Calculations on the neutral Hf vacancy in Hf2NbPd9 intermetallic (P4/mmm, no. 123) (vs. pure elements, 24 atoms/cell) with DFT (PBEsol) yield a formation enthalpy of 2.77 eV.